Simulation summary

compound  system  theory  remark  result
an isolated pair of neutral C and N atoms  lowest electronic state found  scalar-relativistic r2SCAN  -  HOMO energy at 0.6 Å -6.61 eV; HOMO energy at 0.7 Å -7.66 eV; HOMO energy at 0.8 Å -8.56 eV; HOMO energy at 0.9 Å -9.31 eV; HOMO energy at 1 Å -9.82 eV
methylated a-SiO2 (SiOCH model, 2.8 Si-CH3/nm², 1.4 OH/nm²) after the reaction O-H* + MoO2Br2 → O-MoO2Br* + HBr  H2 adsorbed, A = 1.45 nm² per cell  transition-state theory on optB88-vdW//r2SCAN+rVV10  not checked against measurements; one patch of a glass that a learned potential made; the slab may have a lower form  log10 of the molecular desorption rate constant in s⁻¹ at 150 °C 12.3; log10 of the molecular desorption rate constant in s⁻¹ at 250 °C 12.3; log10 of the molecular desorption rate constant in s⁻¹ at 350 °C 12.3; log10 of the molecular desorption rate constant in s⁻¹ at 450 °C 12.3
substrate-free Hf0.5Zr0.5O2 film with a thickness of 8 cation layers, cut parallel to the (101) plane of the polar Pca21 crystal  polar axis c, Hf and Zr in alternate planes, at -3% biaxial strain, bare, faces named by its polarization as cut  r2SCAN+rVV10  not checked against measurements; the film left that phase as it relaxed, and what it became depends on the search  average cation Bader charge in cation layer 1 (counted from the positive polar surface) 2.60 e; average cation Bader charge in cation layer 2 (counted from the positive polar surface) 2.65 e; average cation Bader charge in cation layer 3 (counted from the positive polar surface) 2.67 e; average cation Bader charge in cation layer 4 (counted from the positive polar surface) 2.67 e; average cation Bader charge in cation layer 5 (counted from the positive polar surface) 2.67 e; average cation Bader charge in cation layer 6 (counted from the positive polar surface) 2.67 e
perovskite NaTaO3  (001) film at +3% biaxial strain, space group Cc  HSE06 on r2SCAN+rVV10 geometries  not checked against measurements  theoretical E_gap 4.2 eV